First-principles data

compound & system & method & Sb-Ga bond length (4 nearest Ga atoms) [Å] & spring constant along the Sb–Ga axis for each of the 4 nearest Ga atoms [eV/Å²] \\
\hline
gallium arsenide & Sb incorporated on the As sublattice (Sb_{As}), neutral charge state & DFT-HSE06 & 2.58 & 6.8 \\